Bi2WO6 in Aea2, -2.25% uniaxial strain along [010] by evGW0@r2SCAN => calculated band gap 3.69 eV